DFT-r2SCAN gives an ordered alloy with Zn on 1 of 8 Ga sites in gallium arsenide (GaAs) in F-43m, no. 216 (neutral Ga7ZnAs8 supercell, space group F-43m) (remark: good to about 1 Å³) a ΔV per Zn atom vs. the undoped host of -1.6 Å^3.

HSE06-D3(BJ)//r²SCAN+rVV10 predicts that the reaction InCH3(g) → InCH3* (adsorption of a growth species) on GaN(000-1) with adsorbed H (fractional H surface coverage 0.75, slab supercell with 1.05 nm² surface area per side) (remark: not checked against measurements) has an adsorption energy E_ads (negative if bound) of -1.38 eV.

r²SCAN-D4//ωB97X-D3(BJ) gives the gas-phase abstraction Ni(Me-amd)2 + CH3 → Ni(CH3NC(CH3)NCH2)(Me-amd) + CH4 (Me-amd: N,N'-dimethylacetamidinate) (remark: the same calculation in ωB97M-V missed its lab check on transition metals' reaction enthalpies; spin-contaminated) an enthalpy of reaction at 298 K of -87.7 kJ/mol.

one-shot HSE06 on r²SCAN+rVV10 orbitals and geometries gives a free-standing ZrO2 slab (parent phase: polar orthorhombic Pca21, orientation: (011), cation layers: 12) (bulk polarization along c, pristine surfaces) (remark: not checked against measurements) a relative energy of the parent bulk polymorph, referenced to bulk monoclinic P21/c of 62.4 meV per cation.

HSE06-D3//r²SCAN+rVV10 gives aniline adsorbed on Ge(110), with one H on each top Ge atom (not dissociated, surface concentration 0.74E14 cm-2) (remark: not checked against measurements) an adsorption energy, defined as E(adsorbate/surface) − E(surface) − E(free adsorbate) of -0.58 eV.

LAK on r²SCAN geometries gives an O atom (bonded to 1 In and 3 Zn; 2.73 Å from the defect) at an O vacancy with one H 2.2 Å away (charge -1; as H on metal; the missing O was bonded to 1 In and 3 Zn; the metals nearest to the vacant site are Zn at 1.6 Å, In at 1.9 Å, Zn at 2.1 Å, Zn at 2.2 Å and Zn at 3.2 Å) in amorphous In-Zn-O with In:Zn = 1:3 (remark: such values missed their lab check; a learned potential made the glass; the structure isn't a minimum in HSE06; it may ionize in a larger cell; metals trap two of the electrons, and in HSE06 such forms are almost never as stable as charge +1) a ¹⁷O quadrupolar coupling constant C_Q of 2.10 MHz.

r²SCAN molecular dynamics gives one impact of a neutral 25 eV Ar atom on monoclinic HfO2(-111) hydroxylated with 2.3 nm⁻² terminal and 2.3 nm⁻² bridging OH, then with 4.6 nm⁻² of the OH exchanged for Cl (θ = 0°, impact point 0.1 Å from the uppermost Hf atom, impact parameter 1.97 Å to an Cl at +1.2 Å and 0.10 Å to an Hf at −0.3 Å relative to the top, T_s = 0 K, depth positive below the highest host atom, negative above) (remark: one trajectory, not a mean) a distance from the projectile to the nearest atom at 1.2 fs of 3.70 angstrom, a distance from the projectile to the nearest atom at 7.1 fs of 3.17 angstrom, a distance from the projectile to the nearest atom at 13 fs of 2.70 angstrom, a distance from the projectile to the nearest atom at 19 fs of 2.34 angstrom, a distance from the projectile to the nearest atom at 25.2 fs of 2.09 angstrom and a distance from the projectile to the nearest atom at 33.4 fs of 1.61 angstrom.

DFT-PBEsol gives the band of the rock of CH3 bonded to C (mixed with the rock of CH2 bonded to C and N; N-C stretch of CH2 bonded to C and N; the highest in wavenumber of 7 such; one mode per cell) at the reacting site after the step O-H* + Hf(NEt2)4 → O-Hf(NEt2)3* + HNEt2 on SiO2(101) (α-cristobalite, 4.9 single silanols/nm²) (supercell cross-section 1.6 nm²) (remark: not checked against measurements; the product may have lower forms) an IR intensity per cell with the field normal to the surface of 0.1 km/mol.

r²SCAN on HSE06 geometries predicts that an oxygen vacancy next to a copper substitutional on zinc (VO–CuZn) in wurtzite ZnO (charge 0, spin 1/2, about Cs symmetry, nucleus: Zn with 4 O at 1.96 to 2.00 Å, 3.22 Å from the atom with the most spin, mean of 2 alike) (remark: this charge is never the stable one) has a quadrupole coupling constant of ⁶⁷Zn of -5.15 MHz and a N↑ − N↓ in the atom's Voronoi cell of 0.004 electrons.

r²SCAN on HSE06 geometries gives interstitial Si in 4H-SiC in P63mc (4H polytype, charge +1, spin 1/2, about C1 symmetry, nucleus: Si with 3 C at 1.84 to 1.86 Å and 6 Si at 2.31 to 2.36 Å, part of the defect, 2.36 Å from the atom with the most spin) (remark: this charge is never the stable one; probably depends on the cell's size; sensitive to the k-mesh) a N↑ − N↓ in the atom's Voronoi cell of 0.041 electrons.

rev-vdW-DF2//r²SCAN+rVV10 predicts that the reaction Si* + F* + Zn(C2H5)2(g) → Si(C2H5)* + ZnF(C2H5)(g) at a top Si atom (originally bonded to 3 N and 1 F) on (0001) face of beta-Si3N4 bearing 6.0 fluorine atoms and 6.0 NH per square nanometer (1.50 nm^2 surface supercell) (remark: not checked against measurements) has a ΔE_rxn for the ligand-uptake step of 0.35 eV.

r²SCAN on HSE06 geometries gives a technetium substitutional on tin (TcSn) in rutile SnO2 (charge +1, spin 1, about C2h symmetry, nucleus: Sn with 6 O at 2.06 to 2.10 Å, 3.73 Å from the atom with the most spin, mean of 2 alike) (remark: the isotropic part lacks core polarization) a Fermi contact term of the ¹¹⁹Sn hyperfine interaction of -38.8 MHz and a ¹¹⁹Sn dipolar hyperfine coupling T (A∥ = a_iso + 2T) of -1.84 MHz.